Ag2Ga2SeTe3 (space group C2) by r²SCAN -> CBM effective mass 0.08 m0
Ba2AuSe (space group Pmmn), (010) face, 13.1 Å thin film by PBEsol -> ⟨dNN⟩ 3.203 Å, film thickness t from the outermost nuclear positions 9.825 Å, shortest interatomic contact 3.156 Å
Sc2Rh4ZnSn (space group R-3m), Al substituting for Zn, 1 in 4 by PBEsol -> energy of substitution -0.97 eV
Ga3Al5P2As6 (space group R3m), neutral interstitial H, 48-atom cell, μi = μi(pure element) by PBEsol+D3 (remark: doubtful: it includes the strain energy of another functional's geometry) -> formation enthalpy 1.28 eV
RbAlPH (space group P63mc) by HSE06 -> unit-cell edge length a 3.970 Å, lattice parameter c 12.77 Å
Mg8SiSn3 (space group Pm-3m), (111) face, 11.5 Å thin film by OFR2 -> electron affinity 3.00 eV
Mg2SSe (space group Pmn21) by PBEsol -> ρ 2.732 g/cm³, ⟨dNN⟩ 2.476 Å, unit-cell edge length a 4.095 Å, lattice constant b 8.210 Å, lattice parameter c 5.773 Å, average nearest-neighbor distance around Mg (CN = 4) 2.509 Å
Nb11W (space group Immm), (001) face, 4.9 Å thin film by HSE06 -> work function 3.60 eV